First-principles data

calcium zinc germanide CaZn6Ge2 [P4/mmm] by DFT (r2SCAN) -> small-sphere absorption in water over the 400–700 nm range 8.5 μm²/μm³, small-sphere absorption in water over the 700–1350 nm range 4.8 μm²/μm³
HfZrV4 [F222] by DFT (r2SCAN) -> orbital-resolved DOS at EF for Hf 5d (eV⁻¹ per Hf atom) 1.06, orbital-resolved DOS at EF for Zr 4d (eV⁻¹ per Zr atom) 0.97, orbital-resolved DOS at EF for V 3d (eV⁻¹ per V atom) 0.91
Hf-Nb-Mo compound HfNbMo4 [Cmmm] by DFT (r2SCAN) -> imaginary part of the dielectric constant due to interband transitions at 3 eV 23, imaginary part of the dielectric constant due to interband transitions at 5 eV 16
V-Pt-Zn compound VPt9Zn2 [P4/mmm] by DFT (r2SCAN) -> logarithmic volume derivative of the magnetic moment 3.58, inverse volume compressibility 243 GPa
Ag-In-Ga compound AgIn2Ga [P4/mmm] by DFT (r2SCAN) -> lightness in the CIE L*a*b* color space 95, CIELAB a* (+ red, − green) 0.00, CIE b* -1, chroma in the CIE L*a*b* colour space 1
Ti-Pt-Al compound TiPtAl [P63/mmc] by DFT (r2SCAN) -> EFG Vzz (Al) 3.47 ×10²¹ V/m², electric field gradient asymmetry η at the aluminum nucleus 0.00, abs(CQ) for Al 12.3 MHz, highest NQR transition frequency for Al 3.69 MHz
titanium niobium oxide TiNbO4 [P-1] by hybrid DFT (HSE06) -> calculated lowest direct bandgap 2.00 eV
RhIr3 [I4/mmm] by DFT (r2SCAN) -> shear modulus 221 GPa, Young's modulus (Y) 549 GPa, Poisson ratio 0.24, mass density 20.1 g/cm³, inverse volume compressibility 356 GPa, A^U 0.22
Re-Al compound ReAl12 [Im-3] by DFT (r2SCAN) -> plasma frequency ωp 3.97 eV, Fermi velocity vF (rms) 6.97 ×10⁵ m/s, ρ0λ product 23.8 ×10⁻¹⁶ Ω m²
Sn2OBrF [Cmme] by DFT (r2SCAN) -> energy separation between the two highest valence bands 0.00 eV
Hf-Ta-Mn compound HfTa5Mn4 [P4/mmm] by DFT (r2SCAN) -> ΔEf -0.06 eV/atom
barium zinc aluminum germanide BaZnAlGe2 [I-4m2] by DFT (r2SCAN) -> EFG Vzz (Ba) 2.20 ×10²¹ V/m², electric field gradient asymmetry η at the barium nucleus 0.00, abs(CQ) for Ba 12.6 MHz, highest NQR transition frequency for Ba 6.29 MHz, EFG Vzz (Zn) -0.42 ×10²¹ V/m², electric field gradient asymmetry η at the zinc nucleus 0.00